{"formula": "silicon adatom on the rhodium/silicon-terminated (100) face of B20-type RhSi", "case": "ideal cut, lowest-energy termination", "xc": "r²SCAN", "remark": "not checked against measurements", "Vineyard attempt frequency (along the faster of two perpendicular surface axes) [THz]": 8.1, "magnitude of the saddle's imaginary frequency (along the faster of two perpendicular surface axes) [THz]": 3.0}